Calculated properties

1. tetragonal ZnInAgGeTe4 [I-4, No. 82]: PET-OMAD-S (machine-learned potential) elastic stiffness coefficient c11 48.86 GPa, elastic stiffness coefficient c12 40.80 GPa, elastic stiffness coefficient c13 34.21 GPa, elastic stiffness coefficient c33 40.48 GPa, elastic stiffness coefficient c44 -10.94 GPa
2. cubic PdMn2Cr [Fm-3m, No. 225], cell parameters taken from CrMn2Ni: PET-OMat-S (machine-learned potential) elastic stiffness coefficient c11 -30.18 GPa, elastic stiffness coefficient c12 35.93 GPa, elastic stiffness coefficient c44 59.23 GPa
3. SrHgAs [P-6m2]: vdW-DF (remark: doubtful: the cell is unstable against strain in DFT) elastic stiffness coefficient c11 27.35 GPa, elastic stiffness coefficient c12 82.32 GPa, elastic stiffness coefficient c13 18.45 GPa, elastic stiffness coefficient c33 59.04 GPa, elastic stiffness coefficient c44 16.11 GPa
4. tetragonal Co4TaGe5 [P4/mmm, No. 123]: r2SCAN (remark: doubtful: the cell is unstable against strain in DFT) elastic stiffness coefficient c11 258.9 GPa, elastic stiffness coefficient c12 113.2 GPa, elastic stiffness coefficient c13 131.8 GPa, elastic stiffness coefficient c33 238.5 GPa, elastic stiffness coefficient c44 23.85 GPa